First-principles data

PBE0-D3(BJ)/SMD//B3LYP-D4 gives the aqueous cleavage of the Si-Si bond of SiH(OH)-SiH2 in the ring SiH(OH)(SiH2)4 (a cluster model of amorphous silicon) by HF2⁻ (3 further explicit waters, etchant at 1 mol/L, associative path) (remark: this method missed its lab check) a ΔG(separated reactants → product complex) at 25 °C of -80.3 kJ mol⁻¹.